ThBa₂Te₄ (#55) by r2SCAN+rVV10 -> enthalpy of formation -1.81 eV/atom
B20 SnRh by r²SCAN -> enthalpy of formation -0.46 eV/atom
Ga₃Fe₂N₅ (#36) by r²SCAN -> enthalpy of formation -0.42 eV/atom
delafossite CuLaO₂ by r2SCAN+U -> enthalpy of formation -2.57 eV/atom